DFT results

Calculations on a single interstitial Hf atom in a-Si3N4 (charge +3, mean over cells' lowest sites) with r2SCAN meta-GGA (remark: this method missed its lab check; a learned potential made the glass; the guest binds to a flaw of the glass in some cells; charge or spin leaves the guest in some cells) yield a distance between Hf and the closest atom of 2.04 Å.